Simulation summary

Q: What does r²SCAN give for wolframite NiO$_4$W?
A: The net magnetic moment μ is 0.00 μ_B/atom.

Q: What does HSE06 give for Al$_2$Ge$_2$O$_8$Sr in P$\bar{3}$?
A: The volume per atom is 14.7 Å³/atom.

Task: estimate the r²SCAN result for Au$_3$La$_2$Sn$_5$ in Cmc2$_1$.
Answer: elastic shear modulus 23 GPa and Young modulus 62 GPa

Q: What does r2SCAN+rVV10 give for Cu$_9$Ga$_2$IrNiPt$_3$ in Pm?
A: The elastic shear modulus is 63 GPa and the Young modulus is 170 GPa.